{"formula": "triclinic Ca8In3", "sg": "P-1, triclinic", "xc": "r²SCAN+rVV10", "calculated band gap [eV]": 0.00}
{"formula": "Sr3Nb2O8", "sg": "R-3m", "xc": "DFT-HSE06", "calculated band gap [eV]": 5.84}
{"formula": "rhombohedral La2MgNiO6", "sg": "R-3, rhombohedral", "xc": "r²SCAN+U+rVV10", "electrons' least distance to the next band, among the states near their edge [eV]": 0.72, "electron mass in the lightest direction [mₑ]": 1.24, "electron mass in the heaviest direction [mₑ]": 1.44, "distance from the electrons' edge to the other spin's [eV]": 0.00, "electrons' distance to the next band at their edge [eV]": 0.89, "holes' least distance to the next band, among the states near their edge [eV]": 0.07}
{"formula": "hexagonal TiAs", "sg": "P63/mmc, hexagonal", "case": "(10-10) surface plane", "xc": "DFT-r2SCAN", "adsorption energy of whole H2 in r2SCAN [eV]": -0.20}
{"formula": "cubic Sc3ZrO", "sg": "Pm-3m, cubic", "xc": "DFT-PBEsol", "net moment [μB per atom]": 0.00}
{"formula": "Pd72PtSi23", "sg": "P1", "xc": "DFT-r2SCAN", "energy of formation [eV per atom]": -0.57}
{"formula": "monoclinic Mg2CdTe3", "sg": "Cc, monoclinic", "xc": "DFT-r2SCAN", "density [g/cm³]": 4.40, "energy above competing phases [meV/atom]": 2, "cohesive energy [eV/atom]": 2.78}
{"formula": "orthorhombic Fe3B2", "sg": "Cmmm, orthorhombic", "xc": "DFT-r2SCAN", "bulk modulus [GPa]": 214}
{"formula": "cubic Ti3AlN", "sg": "Pm-3m, cubic", "xc": "DFT-r2SCAN", "net moment [μB per atom]": 0.00}
{"formula": "orthorhombic SiSe", "sg": "Cmc21, orthorhombic", "xc": "r²SCAN+D4", "volume [Å³ per atom]": 24.6}
{"formula": "orthorhombic ordered ZrSn0.5Si1.5", "sg": "C2221, orthorhombic", "xc": "DFT-r2SCAN", "shear modulus [GPa]": 86, "Young's modulus [GPa]": 209}
{"formula": "orthorhombic Pd4GaGe", "sg": "Pnma, orthorhombic", "case": "(114) surface plane", "xc": "DFT-r2SCAN", "adsorption energy of H by r2SCAN [eV]": -0.59, "adsorption energy of S by r2SCAN [eV]": -1.217, "adsorption energy of H less that of S by r2SCAN [eV]": 0.63}
{"formula": "monoclinic Cu2NiO4", "sg": "C2/c, monoclinic", "xc": "DFT-r2SCAN", "net moment [μB per atom]": 0.00}
{"formula": "monoclinic CuHg2GaS4", "sg": "Cm, monoclinic", "case": "(20-1) surface plane", "xc": "DFT-r2SCAN", "surface energy [J/m²]": 0.26}
{"formula": "BaGa2B2O7", "sg": "Cmcm", "xc": "DFT-HSE06", "calculated band gap [eV]": 5.99}
{"formula": "B3 MgO", "xc": "DFT-r2SCAN", "calculated band gap [eV]": 4.33, "measured": "MgO (phase not stated): band gap = 7.8 eV (bulk value, approximate)"}